Calculated properties

Within PET-OMat-S (machine-learned potential), Si2GeC (space group P-4m2, tetragonal) is found to have a bulk modulus K of 113 GPa.

Within HSE06, the (11-20) surface of BiSb (space group R3m) (6.6 Å film) (remark: doubtful: the step to a band edge, which was taken from another method's bands, may not hold here) is found to have an E_vac − E_CBM of 4.21 eV.

The (010) surface of Ge7C (space group Cm) (9.5 Å film) was studied in PBEsol, where its DOS within ~0.2 eV of EF equals 0.249 states/eV per atom.

Within HSEsol, Ge(Al) in NiAlF5 (space group C2/m, monoclinic) (on 1 of 4 sublattice sites) is found to have a calculated HOMO-LUMO energy gap ΔEHL of 0.048 eV, a net μ_spin per cell of 0.986 Bohr magnetons and a maximum spin magnetic moment on a single atom of 1.812 Bohr magnetons.

Within PBEsol, neutral V(O) (next to 2 W) in α-WO3 (space group P4/nmm, tetragonal) (biaxially strained by -1% in the (001) plane, supercell of 32 atoms, oxygen-rich) is found to have a formation energy of 3.87 eV.

Neutral V(Ge) (next to 3 Ge and 1 Sn) in ordered Sn0.3Ge0.4Si0.3 (space group R3m, rhombohedral) (30 atoms per supercell, pure elements as reference) was studied in PET-OMAD-S+D3(BJ) (machine-learned potential), where its formation energy equals 1.97 eV.

Within LDA, a 2D sheet of ordered Hf0.75Zr0.25SSe (space group Pm, monoclinic) (2L) is found to have an E_vac − E_CBM of 5.51 eV.

Within SevenNet-0 (machine-learned potential), Au(Ni) in CaMgNi4 (space group F-43m, cubic) (on 1 of 16 sublattice sites) is found to have a substitutional energy of -0.47 eV.

Sn(Zr) in HfZrCN (space group R3m, rhombohedral) (on 1 of 7 sublattice sites) was studied in LDA, where its DOS within ~0.4 eV of EF equals 0.263 states/eV per atom.

Within PET-OMAD-S (machine-learned potential), the (0 0 1) face of HfMoSi (space group Pnma, orthorhombic) (16.3 Å thick) is found to have a surface energy per unit area of 2.57 J/m2.

The (1 0 0) face of ordered Si2.5Ge1.5C (space group I-4m2, tetragonal) (5.4 Å thick) was studied in MACE-MPA-0 (machine-learned potential), where its surface energy per unit area equals 0.97 J/m2.

ordered Ta1.5Nb1.5PN2 (space group P1, triclinic) was studied in PBEsol (remark: doubtful: it includes the strain energy of another functional's geometry), where its mixing energy relative to TaNbP2 and TaNbN2 in the C2 structure equals 309.0 meV per atom.